Simulation summary

Task: estimate the r2SCAN+rVV10 result for a regular Si-N bond near the Si2N2O/Si(001) interface (2.2 Å into the amorphous Si2N2O from interface 1, total charge 0, reaction: Si-N + H2 → Si-H + H-N) (remark: one path at one site in one model; the top is that of the reactants' approach, before the bond breaks; not checked against measurements).
Answer: ETS − E(site⁰) − E(H2, gas) 1.49 eV

Task: estimate the DFT-HSE06 result for a regular Zn-O bond near the interface of an amorphous Al2O3 film on ZnO(11-20) (0.1 Å into the ZnO from interface 1, total charge 0, reaction: Zn-O + H2 → Zn-H + H-O) (remark: one path at one site in one model; not checked against measurements).
Answer: ETS − E(site⁰) − E(H2, gas) 2.52 eV and EFS − E(site⁰) − E(H2, gas) 2.10 eV